PET-OMat-S (machine-learned potential) run on ordered Ta₀.₅Nb₀.₅C (space group Pmm2) finished: cell volume per atom = 11.7 Å³ per atom